Formula, Symmetry, Case, Theory, Volume per atom [Å^3/atom]
rhombohedral Ni2CuSn4, R-3m, -1% biaxial strain in the (0001) plane, r2SCAN, 18.5
Ta7Mo, Pmmm, -, MACE-MPA-0 (machine-learned potential), 17.9
PdRuF6, P-3, -, SevenNet-0 (machine-learned potential), 13.9
hexagonal ScV2, P6/mmm, -, HSE06, 16.2